{"compound": "NbVPd₆", "space_group": "P-6m2, no. 187", "method": "MACE-MPA-0 (machine-learned potential)", "remark": "without LO-TO splitting", "top zone-centre optical mode [cm-1]": 209}
{"compound": "YGaCO", "space_group": "P6₃mc, no. 186", "method": "SevenNet-l3i5 (machine-learned potential)", "remark": "without LO-TO splitting", "top zone-centre optical mode [cm-1]": 549}
{"compound": "Cu₂GeSn₃O₆", "space_group": "Cm, no. 8", "method": "MACE-MPA-0 (machine-learned potential)", "remark": "without LO-TO splitting", "top zone-centre optical mode [cm-1]": 560}
{"compound": "Mg2Lu2O5", "space_group": "P63/mmc", "method": "DFT-PBEsol", "remark": "without LO-TO splitting", "top zone-centre optical mode [cm-1]": 678}